DFT results

gaseous SnMe2I2, name: diiododimethyltin; CCSD(T)//ωB97X-D3(BJ) (remark: not checked against measurements); vertical ionization energy: 9.15 eV; adiabatic ionization energy (the cation is rearranged): 8.73 eV; adiabatic electron affinity: 1.51 eV
gaseous ZnEt(iBu), name: ethyl(isobutyl)zinc; r²SCAN-D4//ωB97X-D3(BJ) (remark: this method's mean absolute error is over its lab check's limit); vertical ionization energy: 8.17 eV
gaseous VCp2, name: bis(cyclopentadienyl)vanadium; B2GP-PLYP-D3(BJ)//ωB97X-D3(BJ); vertical ionization energy: 6.57 eV
gaseous Ir(cod), name: (1,5-cyclooctadiene)iridium; PBE0-D3(BJ)//ωB97X-D3(BJ) (remark: not checked against measurements); vertical ionization energy: 5.88 eV; adiabatic ionization energy: 5.79 eV; vertical electron affinity: 0.34 eV; adiabatic electron affinity: 0.42 eV; anion vertical detachment energy: 0.47 eV